Computed values

According to G₀W₀@r2SCAN, ScInTe3 in Cmc21 (start: r²SCAN) has a G0W0-corrected r2SCAN minimum direct band gap of 1.72 eV and a difference between the direct and fundamental band gaps (G0W0 from r2SCAN) of 0.09 eV. At the r2SCAN level, CaGeO3 perovskite(1 2 0) surface in Pnma shows a VBM depth below vacuum of 6.85 eV. At the r2SCAN+rVV10 level, the (100) surface of Cu2HgGeTe3Se in Cm shows a surface formation energy of 0.48 J m⁻². At the r2SCAN level, Sr3Nb2O8(11-23) surface in R-3m shows a surface formation energy of 0.72 J m⁻². At the r2SCAN level, Mg2Rh3P3 in Immm shows a volume of 15.5 Å^3/atom. At the r2SCAN level, Rh2HfSi in Fm-3m shows an E_f of -0.84 eV/atom. According to r2SCAN+rVV10, Sr4BiAsO in I4mm has a volume of 29.5 Å^3/atom. At the r2SCAN level, Nb2Ru in P-3m1 shows an E_ad of F using r²SCAN of -2.044 eV. According to r2SCAN, Ba3BP3O12 in Ibca has a G of 29 GPa and a modulus of elasticity of 75 GPa. According to HSE06, Mg2CdZnS4 in Pmn21 has a calculated minimum vertical gap between the valence and conduction bands of 3.55 eV and a calculated fundamental gap including spin–orbit effects of 3.52 eV. At the r2SCAN level, CaYPt4Si4 in P4mm shows a net magnetic moment μ of 0.00 μB per atom. At the r2SCAN level, Mg8Al15OsO32 in R-3m shows a bulk elastic modulus of 199 GPa. At the r2SCAN+rVV10 level, 1T-TaTe2 in P-3m1 shows a net magnetic moment μ of 0.00 μB per atom. At the HSE06 level, Tl2PbHfSe4 in C2/c shows a calculated minimum vertical gap between the valence and conduction bands of 2.03 eV and a calculated fundamental gap including spin–orbit effects of 0.74 eV. According to r2SCAN, DyFe6Ge6 in Cmcm (remark: 4f moments left out) has a largest atomic magnetic moment of 2.55 Bohr magnetons, a magnetization of 0.00 T, a magnitude of the spin polarization at the Fermi level of 0.00 % and a magnetic energy difference ΔE = E_other − E_FM (lowest-energy other order) of -14 meV per magnetic atom. According to r2SCAN, Sc3ReO in Cmcm has an E_f of -1.31 eV/atom. At the r2SCAN level, Ti2ReRu in Fm-3m shows a G of 100 GPa and a modulus of elasticity of 263 GPa. At the an optimally tuned hybrid (PBE-based, with a spin-orbit correction) level, ZnAlSbTe in R3m shows a calculated lowest direct band gap minus fundamental band gap from the optimally tuned hybrid of 0.00 eV. According to HSE06, CaBi2O4 in C2/m has a calculated minimum vertical gap between the valence and conduction bands of 3.18 eV and a calculated fundamental gap including spin–orbit effects of 2.81 eV. According to r2SCAN+rVV10, a neutral Se vacancy in Ba7AgGa5Se15 in P31c (Se-rich) has a defect formation energy of 1.98 eV. According to r2SCAN+rVV10, CaGe2B2O8(1 -1 0) surface in P-1 has a VBM depth below vacuum of 6.57 eV. At the HSE06 level, Sr2Ca2P3 in C2/m shows a calculated energy gap of 1.51 eV. According to r2SCAN, perovskite ScCrO3 has a G of 107 GPa and a modulus of elasticity of 276 GPa. At the r2SCAN+rVV10 level, Er2MgSe4(3 1 1) surface in Fd-3m shows a surface formation energy of 0.84 J m⁻².